Computed values

HISS predicts that an O dangling bond (backed by two Hf) near the interface of amorphous HfO2 on monolayer MoS2 (1.2 Å into the amorphous HfO2 from interface 2) (remark: one site in one model; the defect moves or rebonds away from this site; the same calculation in HSE06 missed its lab check) has a +1/-1 transition energy above the valence-band top of single-layer MoS2 of 0.66 eV.
ωB97X-D3(BJ) predicts that the gas-phase protolysis Ru(MeCp)2 + HCl → Ru(MeCp)Cl + MeCpH (MeCpH: 1-methylcyclopentadiene) has a length of the newly formed Ru–Cl bond in the first product of 2.26 Å, a MBO(Ru–Cl) for the new bond in the first product of 0.88, a Hirshfeld atomic charge of ruthenium in product 1 of 0.32 e, a H-C bond length in the second product (bond formed by the reaction) of 1.11 Å and a Mayer bond order of the new H-C bond in the second product of 0.92.
DD-r2SCAN + one-dimensional multiphonon theory with HSE06 coupling gives a complex of N replacing O and an O-site vacancy in monoclinic Ga2O3 (on O bonded to 3 Ga at 1.91 Å on average and O bonded to 4 Ga at 2.01 Å on average, magnetization 0 μB per cell at charge +1 and 1 μB per cell at charge 0, not the lowest-energy form at charge +1) (remark: one charge is never the lowest (negative U); one vibration describes it poorly; from an extrapolated curve; other routes probably dominate; such values missed their lab check badly, and real capture can be far faster) a direct multiphonon electron capture cross-section at 300 K, charge state +1 of 7.2e-15 cm².
TASK on r2SCAN geometries gives bulk CdTe (F-43m) in which 1.56% of the tellurium sites are occupied by nitrogen (impurity density 2.3×10²⁰ cm⁻³) (ordered neutral dopants, r2SCAN+rVV10 lattice parameters of the pristine host, spin-orbit coupling neglected) (remark: not checked against measurements) a theoretical E_g (undoped host) of 1.994 eV.
DD-PBE0 on HSE06 geometries predicts that a complex of Si replacing Al and H in an interstitial position in theta-Al2O3 (charge +1, spin 1/2, on the Al site with 4 O at a mean 1.77 Å, about C1 symmetry, nucleus: O with 1 Si at 1.70 Å and 3 Al at 2.01 to 2.13 Å, 2.15 Å from the atom with the most spin) (remark: this charge is never the stable one) has an a_iso(¹⁷O) of -38.4 MHz, an electron–nuclear dipolar coupling constant T for ¹⁷O (A∥ = A_iso + 2T) of -8.10 MHz, a ¹⁷O nuclear quadrupole coupling e²Qq/h of -3.64 MHz and a spin density integrated over the atom's Voronoi cell of 0.046 electrons.
HSE06 predicts that Cu replacing Ge in triclinic ordered GeSe0.75S0.25 in P-1, No. 2 (ordered alloy, Wyckoff 2i, site coordination 1 S + 2 Se, d_avg = 2.53 Å) (remark: may be too deep; less sure for a partly filled d or f shell; this method missed its lab check) has an E(1−/0) - E_VBM of 0.09 eV.
r²SCAN gives Mg migration by the interstitial mechanism in ZrB2 in P6/mmm (remark: not checked against measurements) a migration barrier within the (001) plane of 2.53 eV, a migration energy for three-dimensional diffusion of 3.22 eV, a true interstitial energy above the ground-state configuration on a host lattice site of 1.93 eV and a migration barrier for purely interstitial diffusion, without occupying a host lattice site of 0.60 eV.
CCSD(T)//ωB97X-D3(BJ) gives the gas-phase ion-pair formation e⁻ + Co(NH2)(chd) → Co(NH2)⁻ + chd⁺ + e⁻ (chd: 1,3-cyclohexadiene) (remark: not checked against measurements; a ground state's spin is unsure; spin-contaminated) a 0 K thermochemical threshold energy of 9.38 eV.